Simulation summary

bare Ru(0001) versus methylated amorphous SiO₂ (a model of SiOCH), with 2.8 Si-CH₃ and 1.4 OH per nm², initial uptake of tricarbonyl(1,3-cyclohexadiene)ruthenium after the inhibitor butanal (100 Pa; a full layer wherever it stays), precursor supplied at 10 Pa
functional: transition-state theory on r²SCAN+rVV10 (no better than guessing on published processes)
remark: this method missed its lab check on sticking probabilities; first steps on ideal surfaces, not a film's selectivity; one patch of a glass that a learned potential made; the limits are for a further step that takes 1 s or no time; the slab may have a lower form; this approach missed its lab check on selectivity; uptake on Ru(0001) may be too high
lower limit of log10 of the uptake rate on Ru(0001) over that on SiOCH (150 °C): 0.7
lower limit of log10 of the uptake rate on Ru(0001) over that on SiOCH (250 °C): 0.3
lower limit of log10 of the uptake rate on Ru(0001) over that on SiOCH (350 °C): 0.1
upper limit of log10 of the uptake rate on Ru(0001) over that on SiOCH (150 °C): 1.8
upper limit of log10 of the uptake rate on Ru(0001) over that on SiOCH (250 °C): 2.4
upper limit of log10 of the uptake rate on Ru(0001) over that on SiOCH (350 °C): 1.6